Computed values

Compound  Symmetry  Case  Method  Remark  Result
UNi2In  Fm-3m  (110) surface, 4.5 Å film  PET-OMat-S (machine-learned potential)  -  surface energy 1.2 J m-2
Cd2SnS2Se  P3m1  (11-20) surface, 7.9 Å film  hybrid DFT (HSE06)  -  calculated energy band gap 1.3 eV
AlCo2NiPt2  #12  (010) facet, film 7.4 angstroms in thickness  vdW-DF-cx  -  work function Φ 4.8 eV
SrMg2In9  P4/mmm  neutral C interstitial, 24-atom cell, from the pure elements  DFT (PBEsol)  -  formation energy E_f 2.4 eV
AlNbO7Sc2  #8  -  DFT (r2SCAN)  -  heat of formation -3.4 eV/atom
Ba4GeSi  #166  neutral Ba vacancy (V_Ba) (next to 1 Ge and 3 Si), 24-site supercell  r²SCAN50  doubtful: the run may have ended in a false, metastable or unconverged electronic or spin state  calculated maximum gap around the Fermi energy 0.684 eV; calculated HOMO-LUMO gap 0.000 eV
NbSeI  F-43m  (001) surface, 10.7 Å film  DFT (PBEsol)  doubtful: the reference from which the result counts may be unsound  surface energy 0.2 J m-2
CoNiSi2Ti2  #26  neutral antisite Co on the Ni sublattice (Co_Ni), 24-site supercell  mBEEF  doubtful: the average over energy may be far from the value at the Fermi level itself, and can even change the other way  D(E) averaged from about 0.4 eV below to about 0.4 eV above E_F 0.694 states/eV per atom
GeNiZr4  #97  Sb on the Ge site (Sb_Ge), sublattice concentration 1/4  DFT (PBEsol)  -  substitutional energy 0.4 eV
MoRu4Al3  I4/mmm  -  DFT (PBEsol)  -  B_0 245 GPa
Hf2Se8TiZr  -  ultrathin sheet  DFT (r2SCAN)  -  lattice parameter a 6.464 Å; unit-cell edge length b 7.465 Å; thickness t measured between outermost atomic centres 3.144 Å
CaCs2I4  #139  (100) facet, film 12.1 angstroms in thickness  DFT (PBEsol)  -  conduction band minimum below the vacuum level 1.8 eV
Co2C (dicobalt carbide)  #58  (110) facet, film 12.2 angstroms in thickness  DFT (PBEsol)  -  average nearest-neighbour interatomic distance 1.863 Å; separation of the film's two opposite outermost atomic planes 11.28 Å; smallest interatomic separation 1.823 Å
AlTaY  #129  -  BLYP  -  D(E) averaged from about 0.4 eV below to about 0.4 eV above E_F 0.924 states/eV per atom
HfSSe3Ti  -  neutral antisite Ti on the Hf sublattice (Ti_Hf) in a sheet, 36-site supercell  DFT (r2SCAN)  -  thickness t measured between outermost atomic centres 3.147 Å; average outward displacement of the defect's nearest neighbors -0.082 Å; max. displacement of host atoms 0.090 Å
MoTe8Ti2W  #187  Cr on the W site (Cr_W), sublattice concentration 1/4  hybrid DFT (HSE06)  -  net magnetic moment of the simulation cell (spin only) 0.034 μB; maximum local spin moment 3.147 μB